crystal  symmetry  theory  remark  magnetic moment [μ_B/atom]
KInSe2  I-42d  r²SCAN+rVV10  -  0.00
monoclinic ordered RhSn0.5Ge0.5  P21, No. 4  r2SCAN  -  0.00
orthorhombic InSbO4  Cmmm, No. 65  r²SCAN+rVV10  -  0.00
monoclinic WTeSe  C2/m, No. 12  r²SCAN+rVV10  -  0.00
rhombohedral Cr5Sr5O14  R-3m, No. 166  r²SCAN+rVV10  -  0.00
orthorhombic FeTaB  Pnma, No. 62  r2SCAN  -  0.64
cubic Fe4MnHf  F-43m, No. 216  r2SCAN  -  1.91
orthorhombic TiBaN2  Cmce, No. 64  r2SCAN  -  0.00
orthorhombic Ga6Cu6Y  Immm, No. 71  r2SCAN  -  0.00
tetragonal PbTe3  P4/mmm, No. 123  r2SCAN  -  0.00
Sr2Rh  P-3m1  r2SCAN  -  0.00
orthorhombic Nb3ZrC  Pnma, No. 62  r2SCAN  -  0.00
tetragonal SrSb2F12  P-4m2, No. 115  HSE06+D3  -  0.00
monoclinic GdLiP4O12  C2/c, No. 15  r2SCAN  the magnetic order is undecided  0.39
triclinic In8TcP7F48  P-1, No. 2  HSEsol  the magnetic order is undecided  0.03
tetragonal BeCu2GeTe4  I-42m, No. 121  HSE06+D3  -  0.00
Ba8Ca8La8Bi7AsO48  C2/m  r²SCANh  -  0.00
orthorhombic ZnNd3O  Cmcm, No. 63  r²SCAN+rVV10  4f moments left out  0.00
hexagonal Pd2NiTe2  P63/mmc, No. 194  r²SCAN+rVV10  the magnetic order is undecided  0.04
monoclinic CrTe3  P21/c, No. 14  r²SCAN+rVV10  -  0.00
zinc-blende CdSe  -  r2SCAN  -  0.00
tetragonal Y5SbTe4  I4/mmm, No. 139  r²SCAN+rVV10  -  0.00
cubic WN2  Fd-3m, No. 227  r2SCAN  -  0.00
monoclinic Cs2TeO2F4  C2/m, No. 12  r²SCAN+rVV10  -  0.00
Cu2ZnGeSeS3  Cm  r²SCAN+rVV10  -  0.00
rhombohedral WCaF6  R-3, No. 148  r2SCAN  the magnetic order is undecided  0.25
triclinic LiHC2O2  P-1, No. 2  r²SCAN+rVV10  -  0.00
rhombohedral Sn3Bi2Se6  R-3m, No. 166  r2SCAN  -  0.00
triclinic Ni6O7  P-1, No. 2  r²SCAN+U  -  0.00
orthorhombic Mo7MnS16  Amm2, No. 38  r²SCAN+rVV10  the magnetic order is undecided  0.04
triclinic AuCd8Hg7Te8Se8  P1, No. 1  r²SCAN+rVV10  -  0.00
tetragonal AlInAg2Te4  I-4, No. 82  HSE06+D3  -  0.00